Computed values

LaCuTi2O6 [P4/mmm] by revPBE (remark: doubtful) => effective mass of electrons 0.64 m_e